DFT results

- alpha-copper(II) orthovanadate (space group #2), tin at the vanadium position (Sn_V), substitution level 1/4: r2SCAN+rVV10 (remark: doubtful: it includes the strain energy of another functional's geometry) substitution energy 5.1 eV
- Ca2LaGa6 (space group P6/mmm), (10-10) surface, 6.4 Å film: DFT-PBEsol work function 3.9 eV